{"compound": "monoclinic TiMnO4", "space_group": "P21/c", "system": "neutral Ti vacancy (V_Ti), 36-atom supercell, referenced to the pure elements", "method": "DFT (PBEsol)", "formation energy E_f [eV]": 11.97}
{"compound": "monoclinic Mg2GeSiO6 (010) surface", "space_group": "P21/c", "system": "film 7.6 angstroms in thickness", "method": "r2SCAN meta-GGA", "surface energy σ [J m⁻²]": 1.58}
{"compound": "rhombohedral Mg4Ag3", "space_group": "R-3", "system": "neutral antisite Mg on the Ag sublattice (Mg_Ag), supercell of 28 atoms, under silver-rich conditions", "method": "HSE06 hybrid DFT", "remark": "doubtful: it includes the strain energy of another functional's geometry", "formation energy E_f [eV]": 0.92}
{"compound": "tetragonal Co2NiCu (100) surface", "space_group": "I-4m2", "system": "film 3.5 angstroms in thickness", "method": "HSE12s", "calculated energy band gap [eV]": 0.00}